Calculated properties

We ran DFT (r2SCAN) on the (001) surface of ZrCd (space group P4/nmm) (8.9 Å film) and found that its avg. NN distance r_NN is 3.083 angstrom, its separation of the film's two opposite outermost atomic planes is 6.479 angstrom and its minimum distance between any two atoms is 3.082 angstrom.

We ran DFT-PBEsol on a (010) film of PtCoGe (about 9 Å thick (on the ordered crystal's own axes), with Ni for the outermost Co) and found that its avg. NN distance r_NN is 2.391 angstrom, its thickness between the outermost atoms is 7.429 angstrom and its distance from a substituent to the closest unsubstituted atom of the slab is 2.344 angstrom.

When a two-dimensional crystal of SrS2O6 (space group R3) (2 layers thick) is calculated with HSE06+D3, the avg. NN distance r_NN is 1.562 angstrom, the thickness between the outermost atoms is 8.586 angstrom and the average layer-to-layer distance is 5.743 angstrom.

When the (010) face of Ba2In (space group Pnma) (film 5.8 angstroms in thickness) is calculated with DFT (r2SCAN), the avg. NN distance r_NN is 3.394 angstrom, the separation of the film's two opposite outermost atomic planes is 4.198 angstrom and the minimum distance between any two atoms is 3.186 angstrom.

When the (010) surface of RbKPt2O4 (space group Amm2) (11.8 Å film) is calculated with DFT (r2SCAN), the avg. NN distance r_NN is 2.156 angstrom, the separation of the film's two opposite outermost atomic planes is 9.365 angstrom and the minimum distance between any two atoms is 1.956 angstrom.

When a (001) thin film of Hf2PtAu (about 13 Å thick, orientation given in the ordered crystal's axes, with titanium in place of the outermost hafnium) is calculated with DFT-PBEsol, the avg. NN distance r_NN is 2.692 angstrom, the thickness between the outermost atoms is 10.87 angstrom and the distance from a substituent to the closest unsubstituted atom of the slab is 2.561 angstrom.

We ran DFT (r2SCAN) on the (110) face of Y2AgSe (space group Cmcm) (film 11.7 angstroms in thickness) and found that its avg. NN distance r_NN is 2.843 angstrom, its separation of the film's two opposite outermost atomic planes is 10.90 angstrom and its minimum distance between any two atoms is 2.791 angstrom.

We ran DFT (r2SCAN) on the (10-10) surface of Ru3Ir2Co (space group P-3m1) (4.6 Å film) and found that its avg. NN distance r_NN is 2.538 angstrom, its separation of the film's two opposite outermost atomic planes is 3.543 angstrom and its minimum distance between any two atoms is 2.403 angstrom.

We ran DFT (r2SCAN) on the (11-20) face of HfTaCN (space group R-3m) (film 6.3 angstroms in thickness) and found that its avg. NN distance r_NN is 2.095 angstrom, its separation of the film's two opposite outermost atomic planes is 4.811 angstrom and its minimum distance between any two atoms is 2.046 angstrom.

When the (001) face of CdGa2SnO6 (space group C2/c) (film 8.3 angstroms in thickness) is calculated with hybrid DFT (HSE06), the avg. NN distance r_NN is 1.865 angstrom, the separation of the film's two opposite outermost atomic planes is 7.487 angstrom and the minimum distance between any two atoms is 1.714 angstrom.

When the (110) surface of ZnPo (space group F-43m) (15.5 Å film) is calculated with hybrid DFT (HSE06), the avg. NN distance r_NN is 2.720 angstrom, the separation of the film's two opposite outermost atomic planes is 13.89 angstrom and the minimum distance between any two atoms is 2.690 angstrom.

When the (100) face of ordered Ta0.5Nb1.5TiC3 (space group C2/m) (film 9.3 angstroms in thickness) is calculated with DFT (r2SCAN), the avg. NN distance r_NN is 2.135 angstrom, the separation of the film's two opposite outermost atomic planes is 7.779 angstrom and the minimum distance between any two atoms is 2.045 angstrom.

When the (110) face of YNb2Ru3 (space group P4/mmm) (film 6.7 angstroms in thickness) is calculated with DFT (r2SCAN), the avg. NN distance r_NN is 2.679 angstrom, the separation of the film's two opposite outermost atomic planes is 5.337 angstrom and the minimum distance between any two atoms is 2.527 angstrom.

We ran DFT (r2SCAN) on the (10-10) surface of ReB2-type RuB2 (space group P63/mmc) (10.0 Å film) and found that its avg. NN distance r_NN is 1.917 angstrom, its separation of the film's two opposite outermost atomic planes is 8.152 angstrom and its minimum distance between any two atoms is 1.737 angstrom.

When the (010) face of GeO2 (space group Pna21) (film 7.2 angstroms in thickness) is calculated with hybrid DFT (HSE06), the avg. NN distance r_NN is 1.699 angstrom, the separation of the film's two opposite outermost atomic planes is 6.340 angstrom and the minimum distance between any two atoms is 1.619 angstrom.

We ran hybrid DFT (HSE06) on the (010) face of ordered Cd0.2Zn0.8Te (space group Cm) (film 8.7 angstroms in thickness) and found that its avg. NN distance r_NN is 2.631 angstrom, its separation of the film's two opposite outermost atomic planes is 7.259 angstrom and its minimum distance between any two atoms is 2.597 angstrom.

When the (110) face of ScHfZnIn (space group P4mm) (film 6.7 angstroms in thickness) is calculated with DFT (r2SCAN), the avg. NN distance r_NN is 2.889 angstrom, the separation of the film's two opposite outermost atomic planes is 4.826 angstrom and the minimum distance between any two atoms is 2.748 angstrom.

When the (11-20) face of Ti2PdN (space group R-3m) (film 7.3 angstroms in thickness) is calculated with DFT (r2SCAN), the avg. NN distance r_NN is 2.176 angstrom, the separation of the film's two opposite outermost atomic planes is 5.856 angstrom and the minimum distance between any two atoms is 1.942 angstrom.

We ran DFT (r2SCAN) on the (110) face of TiFeIrGa (space group F-43m) (film 4.2 angstroms in thickness) (remark: doubtful) and found that its avg. NN distance r_NN is 2.479 angstrom, its separation of the film's two opposite outermost atomic planes is 2.582 angstrom and its minimum distance between any two atoms is 2.464 angstrom.

When the (11-20) face of LaNbSi3 (space group P63/mmc) (film 9.3 angstroms in thickness) is calculated with DFT (r2SCAN), the avg. NN distance r_NN is 2.547 angstrom, the separation of the film's two opposite outermost atomic planes is 8.593 angstrom and the minimum distance between any two atoms is 2.344 angstrom.

We ran hybrid DFT (HSE06) on the (110) face of CaZnTeO5 (space group C2/c) (film 10.1 angstroms in thickness) and found that its avg. NN distance r_NN is 1.942 angstrom, its separation of the film's two opposite outermost atomic planes is 8.534 angstrom and its minimum distance between any two atoms is 1.831 angstrom.

When the (100) surface of Ra2AuO3 (space group Immm) (7.7 Å film) is calculated with DFT (r2SCAN), the avg. NN distance r_NN is 2.262 angstrom, the separation of the film's two opposite outermost atomic planes is 6.181 angstrom and the minimum distance between any two atoms is 2.075 angstrom.

We ran DFT (r2SCAN) on the (100) surface of TaWMo4 (space group Cmmm) (8.9 Å film) and found that its avg. NN distance r_NN is 2.670 angstrom, its separation of the film's two opposite outermost atomic planes is 6.745 angstrom and its minimum distance between any two atoms is 2.643 angstrom.

When the (100) surface of Pd8SnAs2 (space group P-1) (8.9 Å film) is calculated with DFT (r2SCAN), the avg. NN distance r_NN is 2.493 angstrom, the separation of the film's two opposite outermost atomic planes is 7.841 angstrom and the minimum distance between any two atoms is 2.406 angstrom.